Calculated properties

Task: estimate the HSE result for Ba₃As₄ in #43.
Answer: calculated electronic band gap 1.02 eV

Q: What does GGA-PBEsol give for ThIrGa in #189?
A: The area-weighted mean surface energy from the Wulff construction is 1.52 J/m2, the fraction of the Wulff shape covered by the predominant {hkl} family is 46.1 %, the flatness of the equilibrium crystal habit is 1, the elongation of the equilibrium crystal habit is 1.06, the sphericity of the equilibrium crystal shape is 0.96 and the energy of formation of a 5 nm nanocrystal is -0.658 eV/atom.

Q: What does HSE give for Sn₂(BF₄)F₃ in #62?
A: The calculated electronic band gap is 5.41 eV.

Task: estimate the r²SCAN result for the (0001) YMg₂Au₃ surface in #164 (remark: perhaps lowered by a distortion).
Answer: surface energy 0.99 J/m2

Q: What does G0W0@HSE06 give for AgZn₂GaS₄ in #121 (start: HSE06)?
A: The minimum direct G0W0 band gap (HSE06 starting point) is 3.24 eV and the G0W0 offset of the lowest direct gap above the band gap (HSE06 starting point) is 0.00 eV.

Task: estimate the r²SCAN+rVV10 result for CoIn₂₄Si₁₁S₃₆ in #1.
Answer: formation energy -0.56 eV/atom

Q: What does GGA-PBEsol give for the (001) ZrPdSi surface in #62?
A: The work function Φ is 4.27 eV.

Task: estimate the r²SCAN result for a neutral missing nickel atom in CaNi₂Ge in #194.
Answer: total magnetic moment difference (cell with one vacancy minus perfect cell) 0.00 Bohr magnetons

Task: estimate the the study of a defect (r²SCAN+rVV10, against HSE06's band edges) result for N on Se's site in CdZn4Te4Se in Imm2.
Answer: mid-gap defect formation energy in the most favourable chemical-potential limit 1.63 eV and defect formation energy E_f (most stable site, E_F at mid-gap, growth conditions favoring the defect) 1.63 eV

Q: What does DFT-LDA give for the (11-1) ZrNb₅C₄ surface in #12?
A: The work function Φ is 3.68 eV.

Task: estimate the r²SCAN result for NaY₂NS₂ in #164.
Answer: B_0 74 GPa

Q: What does r²SCAN+rVV10 give for SrGaAlTe₄ in #125?
A: The mean atomic volume is 32.7 Å³/atom.

Task: estimate the RPBE result for the (10-14) YNi₆Ge₄ surface in #166 (slab: large).
Answer: energy of hydrogen adsorption with the revised Perdew–Burke–Ernzerhof (RPBE) functional -0.18 eV, energy of oxygen adsorption with the revised Perdew–Burke–Ernzerhof (RPBE) functional -0.34 eV and RPBE adsorption energy difference E_ads(H) − E_ads(O) 0.15 eV

Q: What does r²SCAN+rVV10 give for LiVP₄O₁₂·6H₂O in #15?
A: The formation energy is -1.73 eV/atom.

Q: What does r²SCAN give for Mn₃Ni in #194?
A: The G-modulus is 65 GPa and the E is 164 GPa.

Task: estimate the BEEF-vdW, on RPBE's structures result for the (010) ZrTi₂N₃ surface in #71.
Answer: BEEF-vdW hydrogen adsorption energy E_ads 0.03 eV